{"compound": "Rb2Sr2C3O9", "space_group": "I213", "method": "DFT-r2SCAN", "strongest IR peak position [cm-1]": 1416, "absolute infrared intensity of the most intense band [km/mol]": 4764, "total infrared absorption intensity [km/mol]": 9327, "highest longitudinal-optic (LO) polar mode frequency [cm-1]": 1513}
{"compound": "Cu3TaTe3Se", "space_group": "R3m", "method": "r2SCAN and r2SCAN+rVV10", "remark": "signs depend on the cell's orientation", "ionic Pockels tensor component r22^ion [pm/V]": 0.26, "ionic Pockels tensor component r33^ion [pm/V]": -0.36, "ionic Pockels tensor component r51^ion [pm/V]": 0.03, "ionic Pockels tensor component r13^ion [pm/V]": 0.26}